{"compound": "monoclinic Mg2Ni10As3P", "space_group": "No. 5", "method": "HSE03", "theoretical bandgap energy [eV]": 0.00}
{"compound": "orthorhombic CuBiSF2", "space_group": "No. 63", "system": "(110) surface plane, 11.0 Å film", "method": "hybrid DFT (HSE06)", "theoretical bandgap energy [eV]": 3.44}
{"compound": "SrZnSb2", "space_group": "Pnma", "system": "(001) surface, 11.0 Å film", "method": "hybrid DFT (HSE06)", "theoretical bandgap energy [eV]": 0.00}
{"compound": "ζ-V4C3", "system": "(11-20) surface plane, 4.3 Å film", "method": "N12", "theoretical bandgap energy [eV]": 0.00}
{"compound": "orthorhombic ScHfZr2", "space_group": "No. 62", "system": "(001) surface plane, 12.8 Å film", "method": "hybrid DFT (HSE06)", "theoretical bandgap energy [eV]": 0.00}
{"compound": "orthorhombic LuScPd2", "space_group": "No. 71", "method": "DFT (r2SCAN)", "theoretical bandgap energy [eV]": 0.00}
{"compound": "orthorhombic CdZnS2", "space_group": "No. 33", "system": "(110) surface plane, 10.3 Å film", "method": "HISS", "theoretical bandgap energy [eV]": 3.13}
{"compound": "tetragonal Sc2MoGa5", "space_group": "No. 107", "system": "(100) surface plane, 9.2 Å film", "method": "hybrid DFT (HSE06)", "theoretical bandgap energy [eV]": 0.00}
{"compound": "AgInSn", "space_group": "F-43m", "method": "hybrid DFT (HSE06)", "theoretical bandgap energy [eV]": 0.00}
{"compound": "tetragonal strontium trisulfide", "space_group": "No. 113", "system": "(100) surface plane, 6.7 Å film", "method": "GW (G₀W₀@r²SCAN)", "theoretical bandgap energy [eV]": 3.75}
{"compound": "tetragonal AgZn2GaO4", "space_group": "No. 121", "system": "(100) surface plane, 12.0 Å film", "method": "HISS", "theoretical bandgap energy [eV]": 2.58}
{"compound": "monoclinic CdC4N2H4Cl2", "space_group": "No. 12", "method": "DFT (r2SCAN)", "theoretical bandgap energy [eV]": 2.89}